Simulation summary

- amorphous InGaZnO4 of low density (5.24 g/cm³), O atom (neighbours Ga at 1.83 Å (which has 3 O), Ga at 1.84 Å (4 O), Zn at 2.03 Å (4 O); 3.08 Å from the defect) at an O vacancy holding one H (charge 0; as H on metal; the missing O was bonded to 1 In, 1 Ga and 1 Zn; nearest metals In at 1.5 Å, Ga at 1.8 Å, Zn at 2.2 Å, Zn at 3.4 Å and Zn at 3.5 Å): LAK on r2SCAN geometries (remark: a learned potential made the glass; this form is never the stable one in HSE06) integrated s spin density within the atom's PAW sphere 0.009 electrons, p-orbital spin population in the atom's PAW sphere 0.057 electrons
- amorphous oxide of Ga and Zn in the atomic ratio 5:1, Ga atom (neighbours O at 1.86, 1.89 and 1.95 Å; nearest metal Ga at 3.07 Å; 1.87 Å from the defect) with the most spin in its sphere at an O vacancy (charge +1; the missing O was bonded to 3 Ga; nearest metals Ga at 1.9 Å, Ga at 2.1 Å, Ga at 2.9 Å, Ga at 3.0 Å and Zn at 3.5 Å): HSE06 on r2SCAN geometries (remark: a learned potential made the glass; this form is never the stable one in HSE06) integrated s spin density within the atom's PAW sphere 0.141 electrons, p-orbital spin population in the atom's PAW sphere 0.113 electrons, on-site d spin population (PAW sphere) 0.006 electrons
- amorphous Ga2O3, O atom (neighbours Ga at 1.84 Å (which has 4 O), Ga at 1.92 Å (5 O), Ga at 1.98 Å (3 O); 3.33 Å from the defect) at an O vacancy holding one H (charge 0; as H on metal; the missing O was bonded to 3 Ga; nearest metals Ga at 1.7 Å, Ga at 2.5 Å, Ga at 2.7 Å, Ga at 3.2 Å and Ga at 3.7 Å): r²SCAN (remark: a learned potential made the glass; this form is never the stable one in HSE06) integrated s spin density within the atom's PAW sphere 0.010 electrons, p-orbital spin population in the atom's PAW sphere 0.051 electrons
- amorphous phase of In-Ga-Zn-O with 2:3:1 cation stoichiometry, In atom (neighbours O at 2.09, 2.12, 2.15, 2.18, 2.32 and 2.36 Å; nearest metal In at 2.99 Å; 4.01 Å from the defect) at an O vacancy with one H 3.0 Å away (charge 0; as H on metal; the missing O was bonded to 2 In, 1 Ga and 1 Zn; the metals nearest to the vacant site are In at 1.9 Å, In at 2.0 Å, In at 2.6 Å, In at 2.9 Å and In at 3.4 Å): r²SCAN (remark: a learned potential made the glass; the structure isn't a minimum in HSE06; this form is never the stable one in HSE06) integrated s spin density within the atom's PAW sphere 0.002 electrons, p-orbital spin population in the atom's PAW sphere 0.000 electrons, on-site d spin population (PAW sphere) 0.000 electrons